Computed values

Crystal	Space group	System	Method	Remark	Result
YTa<sub>3</sub>N<sub>6</sub>	P2<sub>1</sub>/m	-	HSE06 hybrid DFT	-	calculated smallest direct gap 0.97 eV
ZnMo<sub>2</sub>O<sub>7</sub>	P2<sub>1</sub>	-	r2SCAN meta-GGA	-	formation energy -1.97 eV/atom
IrVO5	Pnma	double counting: following, bands: r2scan, kelvin: 600, wavelength: 633	r2SCAN+DMFT at 600 K with no U on the anions, paramagnetic, from the conductivity under 0.5 eV	-	ħω_p (DMFT, σ(ω) integrated from 0 to 0.5 eV) 2.66 eV
Y<sub>3</sub>Al<sub>4</sub>	Immm	-	r2SCAN meta-GGA	the magnetic order is undecided	total magnetic moment per atom 0.14 μB/atom
NaNd(CO<sub>3</sub>)<sub>2</sub>	Pmc2<sub>1</sub>	-	r2SCAN+rVV10	-	highest AO figure of merit for longitudinal acoustic waves 1.07 10⁻¹⁵ s³/kg; largest Brillouin scattering figure of merit n⁷p²/ρv 57.0 10⁻⁹ m² s/kg; pressure dependence of the mean index of refraction d⟨n⟩/dP 3.41 10⁻³ per GPa; max. stress optical coefficient (SOC) 5.40 per TPa
Pm<sub>4</sub>HgS<sub>2</sub>	P6<sub>3</sub>/mmc	-	r2SCAN+rVV10	-	bulk modulus B 66 GPa
clinohedrite (CaZnSiO<sub>4</sub>·H<sub>2</sub>O)	-	-	r2SCAN+rVV10	-	formation energy -2.33 eV/atom
Y<sub>2</sub>TeSe<sub>2</sub>	Immm	-	r2SCAN+rVV10	-	crystallographic density D<sub>x</sub> 4.86 g/cm3; decomposition energy (negative if stable) 14 meV atom⁻¹; cohesive energy 5.33 eV/atom